crystal & space group & case & functional & remark & result \\
\hline
trigonal BaSrZn2SiSn & P3m1 & (11-20) facet, 4.4 Å thick layer & HSE06 & - & theoretical lowest direct band-gap energy E_dir 1.067 eV \\
tetragonal Sr2Pd4Sn3As & P-4m2 & neutral Sn antisite on the Pd site (SnPd) (site 1 of 3), 30-atom supercell, referenced to the pure elements & optPBE-vdW & doubtful: it includes the strain energy of another functional's geometry & formation energy E_f 1.2 eV \\
trigonal HfTaSnSe6 & P3m1 & Bi at the Sn position (BiSn), substituted fraction x = 1/4 & r2SCAN+D3(BJ) & - & average DOS within approximately ±0.4 eV of the Fermi level 0.284 states/eV per atom \\
monoclinic Sr2Au2Ge3 & P21/m & neutral Ge vacancy (VGe) (3-fold site), 28-atom supercell & r²SCAN & - & average DOS within approximately ±0.4 eV of the Fermi level 0.352 states/eV per atom \\